Simulation summary

We ran rev-vdW-DF2 on the band of the antisymmetric deformation of CH3 bonded to O (4 modes per cell) at the reacting site after the step Si-H* + SiPh(OMe)3 → Si-SiPh(OMe)2* + MeOH on hydrogen-terminated silicon (100)-(2×1) with one hydrogen atom at each end of every dimer (supercell cross-section 1.2 nm²) (remark: the product may have lower forms) and found that its intensity-weighted harmonic frequency ΣI_iω_i/ΣI_i is 1436 cm^-1.

We ran HSE06 on r2SCAN+rVV10 geometries on polar o-Hf$_{0.5}$Zr$_{0.5}$O$_{2}$ with 6.25% of the cations replaced by Mg and 3.12% of the O sites left vacant as compensation (-2% biaxially strained (111) film, disorder represented by a single Hf$_{15}$Zr$_{15}$Mg$_{2}$O$_{62}$ SQS, concerted polarization flip along the tetragonal pathway) (remark: the tetragonal structure is distorted) and found that its computed band gap (at the transition state) is 5.52 eV.

We ran G0W0@r2SCAN + r2SCAN+rVV10 relaxation energies on interstitial Cu in α-MoO3 in Pnma (remark: a lower state may be missing; less sure for a partly filled d or f shell; the host's gap is unsure; not converged with the cell's size; not checked against measurements) and found that its (+3/+2) charge transition level above the VBM is 0.25 eV and its (+2/+1) charge transition level above the VBM is 2.02 eV.

We ran r2SCAN+rVV10 on the reaction O-Mn(C5H5)* + H2 → O-MnH* + CpH (co-reactant's ligand exchange; following O-H* + MnCp2 → O-Mn(C5H5)* + CpH; the grafted Mn is bonded to one O and one OH of the surface) on α-cristobalite SiO$_{2}$(101) with 4.9 single Si-OH groups per nm² (periodic surface cell, 1.63 nm²) (remark: the reference surface isn't in its lowest form; the reference surface relaxed to a lower form) and found that its d(H–C) at the TS (bond formed) is 1.36 Å, its d(Mn–H) at the TS (bond formed) is 1.82 Å, its TS bond length of the H–H bond that is cleaved is 1.12 Å, its length of the shortest of 5 scissile Mn–C bonds in the TS geometry is 2.35 Å, its length of the longest of 5 scissile Mn–C bonds in the TS geometry is 3.12 Å and its lower bound on the TS imaginary frequency is 958 cm^-1.